First-principles data

Calculations on Cs12Ag5BiCuTa5Te24 (space group F222) with r2SCAN+rVV10 yield a bulk modulus of 16 GPa.
With r2SCAN meta-GGA, we obtain for tetragonal CsRu2As2 (space group I4/mmm, #139) a volume of 24.4 Å³ per atom.
With r2SCAN+rVV10, against HSE06's band edges, we obtain for the point defect Si_P in hexagonal ordered AlAs0.25P0.75 (space group P63mc, #186) a defect's donor level, below the conduction-band bottom of 2.28 eV, a defect's acceptor level, above the valence-band top of 0.66 eV, a defect's deepest level, from the nearer band edge of 0.66 eV, a peak energy of the acceptor's emission of 1.59 eV and a defect's classical barrier to capture of 3.18 eV.
Calculations on monoclinic ScMoO2 (space group C2/c, #15) with r2SCAN+U yield a shear modulus of 64 GPa and a Young's modulus of 167 GPa.
Calculations on the (0001) surface of hexagonal Ta12Nb12Sn7C12 (space group P-6m2, #187) with r2SCAN meta-GGA yield a work function of 5.12 eV.
With r2SCAN+U, we obtain for AgFeW2O8 (space group P2/c) a magnetic moment of 0.00 μB per atom.
With derived from HSE06, and from the study of doping limits (r2SCAN, against HSE06's band edges), we obtain for orthorhombic MgP2 (space group Pna21, #33) a span between the two doping limits of 2.40 eV.
Calculations on L12 FePd3 (space group Pm-3m, #221) with r2SCAN meta-GGA yield a mean surface energy of the equilibrium shape of 1.74 J/m², a share of the equilibrium shape on its main form of face of 50 %, a flatness of the equilibrium shape of 1, an elongation of the equilibrium shape of 1, a sphericity of the equilibrium shape of 0.96 and a formation energy of a 5 nm particle of 0.039 eV per atom.
With r2SCAN meta-GGA, we obtain for monoclinic PtCuSi2 (space group P21/m, #11) a volume of 14.3 Å³ per atom.
Calculations on the (110) surface of tetragonal HfTe (space group I41md, #109) with r2SCAN+rVV10 yield a surface energy of 1.34 J/m².
With r2SCANh, we obtain for monoclinic CaBe8N6 (space group C2/m, #12) a magnetic moment of 0.00 μB per atom.
With r2SCAN meta-GGA, we obtain for rhombohedral Cs4NbSbS3 (space group R3m, #160) an electronic permittivity by r2SCAN of 4.17.